Calculated properties

Task: estimate the ωB97M-V//ωB97X-D3(BJ) result for the gas-phase dissociation Co(vtms)(CO)2(NO) → Co(vtms)(CO)2 + NO (vtms: vinyltrimethylsilane) (remark: not checked against measurements; spin-contaminated).
Answer: bond dissociation energy at 0 K 1.09 eV